r2SCAN predicts that La$_{2}$RhIr [P2$_{1}$/m, no. 11] has a DOS at the Fermi level (SOC included) of 0.32 per eV per atom and an atomisation energy per atom including spin-orbit effects of 5.58 eV/atom.